Computed values

crystal & symmetry & system & theory & remark & result \\
\hline
near-interface O vacancy in SiO2/Si(001) & - & d = 3.1 Å from interface 2 into a-SiO2, local coordination 2 × Si & hybrid DFT (HSE06) & one site in one model; one charge is only metastable; its rebonding leaves an atom further out short of a bond; the defect moves or rebonds away from this site; this method missed its lab check & E(0/-1) − EV, with EV of Si 2.83 eV; (0/-1) charge transition level below the CBM of Si -1.70 eV; (0/-1) charge transition level above the a-SiO2 VBM 6.64 eV; conduction band minimum of amorphous SiO2 minus the (0/-1) charge transition level 0.84 eV; E(0/-2) − EV, with EV of Si 2.56 eV; (0/-2) charge transition level below the CBM of Si -1.44 eV \\
reaction Ir(CH2CHCHCH2)(Cp)* → Ir(Cp)* + CH2CHCHCH2* on Ir(100) & - & - & RPBE//rev-vdW-DF2 & the path may rise further; only an estimate, as no saddle converged & apparent activation energy relative to the gas-phase reactant 1.94 eV \\
H-saturated Si(100)-2×1 (two H per dimer, one on each Si) & - & band of the Si-H stretch of SiH bonded to three Si (2 modes per cell) at the reacting site after the step Si-H* + Si(nPr)Cl3 → Si-Si(nPr)Cl2* + HCl, cell covering 1.2 square nanometres & r2SCAN+rVV10 & not checked against measurements; the product may have lower forms & IR intensity per cell from the dynamic dipole normal to the surface 19 km/mol \\
CoSi & P213 & oxygen atoms inserted at random interstitial positions, 6.2 per 100 host sites, ferromagnetic initial configuration, static lattice, directionally averaged & LDA + Kubo-Greenwood on PBEsol geometries & not checked against measurements; unreliable and perhaps mostly an artifact, as the method gives even the perfect crystal a sizable resistivity; the host has few or slow carriers, so it may be off severalfold & residual electrical resistivity of the up-spin subband alone (initial moments taken as spin up) 840 μΩ cm; spin-down residual resistivity (spin antiparallel to the initial moments) 840 μΩ cm \\
lone cesium atom on a free-standing one-layer 1H-MoTe2 membrane with one vacant Te column (two Te atoms missing) & - & - & HSE06+rVV10 on r2SCAN+rVV10 geometries & not checked against measurements & activation energy for penetration of the sheet from the site where it lands 1.14 eV \\
ferroelectric LiTaO3 & R3c & Au(Li) defect & DD-RSH-CAM & - & nearest-neighbour Au–O distance, charge state +4 1.95 Å; off-center displacement of Au (charge state +4) 0.32 Å; nearest-neighbour Au–O distance, charge state +3 1.98 Å; off-center displacement of Au (charge state +3) 0.27 Å; nearest-neighbour Au–O distance, charge state +2 1.96 Å; off-center displacement of Au (charge state +2) 0.73 Å \\
protonolysis reaction MoI4(g) + HCOOH(g) → Mo(HCOO)I3(g) + HI(g) & - & - & transition-state theory with Eckart tunneling on PW6B95-D3(BJ)//ωB97X-D3(BJ) & the same calculation in ωB97M-V missed its lab check on rates & log10 of the bimolecular rate constant in cm³/(molecule·s) at 100 °C (high-pressure limit) -19.9; log10 of the bimolecular rate constant in cm³/(molecule·s) at 200 °C (high-pressure limit) -18.6; log10 of the bimolecular rate constant in cm³/(molecule·s) at 300 °C (high-pressure limit) -17.7; log10 of the bimolecular rate constant in cm³/(molecule·s) at 400 °C (high-pressure limit) -17.0 \\
gas-phase reaction Ti(N(CH3)2)4 + SiH(CH3)3 → TiH(N(CH3)2)3 + Si(CH3)3(N(CH3)2) & - & - & PBE0-D3(BJ)//ωB97X-D3(BJ) & not checked against measurements; a lower saddle may exist & enthalpy barrier at 298 K with respect to the free reactants on the singlet potential energy surface 63.0 kJ/mol \\
non-polar orthorhombic (Pbcn) Hf0.5Zr0.5O2 with Se on 6.25% of the anion sites & - & fully relaxed Hf16Zr16O60Se4 supercell, one special quasi-random structure & DFT (LDA) & not checked against measurements & E − E_Pca2_1 58.5 meV per formula unit \\
the gas-phase oxidative addition MoBr4 + H2O → MoH(OH)Br4 & - & - & transition-state theory with Eckart tunneling on ωB97M-V//ωB97X-D3(BJ) & this method missed its lab check on rates; a lower saddle may exist; needs a change of spin, so may be far slower; another path, which needs no crossing of spins, may set the rate; may be far slower at low pressure & log10 of the ratio of the singlet-path reaction rate to the collision rate at 100 °C in the high-pressure limit -35.0; log10 of the ratio of the singlet-path reaction rate to the collision rate at 200 °C in the high-pressure limit -28.5; log10 of the ratio of the singlet-path reaction rate to the collision rate at 300 °C in the high-pressure limit -24.2; log10 of the ratio of the singlet-path reaction rate to the collision rate at 400 °C in the high-pressure limit -21.2 \\
oxidative addition of Si2H6 to Ir(hfac)(CO)2 in the gas phase, giving Ir(SiH3)2(hfac)(CO)2 & - & hfac: hexafluoroacetylacetonate & PBE0-D3(BJ)//ωB97X-D3(BJ) & the same calculation in ωB97M-V missed its lab check on activation energies & enthalpy barrier at 298 K with respect to the free reactants on the singlet potential energy surface 68.4 kJ/mol \\
the reaction Hf(N(CH3)2)(NH3)(Cp)* → Hf(N(CH3)2)(Cp)* + NH3* on Hf/N-terminated HfN(100) & - & - & r2SCAN+rVV10//rev-vdW-DF2 & this method puts whole depositions too far uphill & ΔrE for separately adsorbed species -0.88 eV \\